Computed values

LaRh3Sn2 in Imma
functional: r²SCAN
5d orbital population per La atom (occupied states): 1.9
occupied La 5d band centre relative to E$_{F}$: -2.59 eV
4f orbital population per La atom (occupied states): 0.2
occupied La 4f band centre relative to E$_{F}$: -1.89 eV
4d orbital population per Rh atom (occupied states): 8.5
occupied Rh 4d band centre relative to E$_{F}$: -2.41 eV

lanthanum copper antimonide LaCu$_{4}$Sb$_{3}$ in P4/mmm, No. 123
functional: r²SCAN
lanthanum 5d density of states at the Fermi energy per eV per lanthanum atom: 0.23
lanthanum 4f density of states at the Fermi energy per eV per lanthanum atom: 0.12
copper 3d density of states at the Fermi energy per eV per copper atom: 0.058
antimony 5s density of states at the Fermi energy per eV per antimony atom: 0.016
antimony 5p density of states at the Fermi energy per eV per antimony atom: 0.19

intermetallic BaAl$_{2}$ in Imma, No. 74
functional: r²SCAN
mean atoms-in-molecules (AIM) basin volume for Ba: 28.0 Å3
mean atoms-in-molecules (AIM) basin volume for Al: 26.8 Å3

YbPdGa2 in Cmcm
functional: r²SCAN
reflectance at 450 nm: 51 %
reflectance at 550 nm: 54 %
reflectance at 633 nm: 58 %
reflectance at 650 nm: 58 %

Sr2GeSe2S2 in Ama2
functional: r²SCAN+rVV10
mean atoms-in-molecules (AIM) basin volume for Sr: 19.6 Å3
mean atoms-in-molecules (AIM) basin volume for Ge: 13.8 Å3
mean atoms-in-molecules (AIM) basin volume for Se: 36.4 Å3
mean atoms-in-molecules (AIM) basin volume for S: 30.5 Å3

MgZn2Sb2 in P-3m1
functional: r²SCAN
3d orbital population per Zn atom (occupied states): 10
occupied Zn 3d band centre relative to E$_{F}$: -7.82 eV
5s orbital population per Sb atom (occupied states): 1.8
occupied Sb 5s band centre relative to E$_{F}$: -9.76 eV
5p orbital population per Sb atom (occupied states): 4.7
occupied Sb 5p band centre relative to E$_{F}$: -3.00 eV

AcMgAgP2 in P3m1
functional: r²SCAN
calculated min. direct gap (incl. SOC): 1.71 eV

scandium rhodium phosphide Sc$_{2}$Rh$_{12}$P$_{7}$ in P$\bar{6}$, No. 174
functional: r²SCAN
maximum ρλ over the transport axes: 37.5 ×10⁻¹⁶ Ω m²

intermetallic CoNiPt$_{14}$ in Amm2, No. 38
functional: r²SCAN
Fermi-level DOS including spin-orbit effects: 1.27 per eV per atom
E$_{coh}$ (SOC): 5.09 eV atom⁻¹

Li2InGaO4 in P2/m
functional: r²SCAN
volume per atom: 10 A^3/atom

intermetallic Ca$_{2}$Ni$_{3}$Rh in R$\bar{3}$m, No. 166
functional: r²SCAN
interband contribution to ε$_{2}$ at 0.5 eV: 81
interband contribution to ε$_{2}$ at 0.75 eV: 55
interband contribution to ε$_{2}$ at 1 eV: 55
interband contribution to ε$_{2}$ at 1.25 eV: 34
interband contribution to ε$_{2}$ at 1.5 eV: 26
interband contribution to ε$_{2}$ at 2 eV: 15

F$_{5}$OPbV in Pbcm, No. 57
functional: r²SCAN
minimum vanadium–oxygen bond distance d$_{min}$: 1.57 angstrom
minimum vanadium–fluorine bond distance d$_{min}$: 1.84 angstrom
minimum lead–fluorine bond distance d$_{min}$: 2.46 angstrom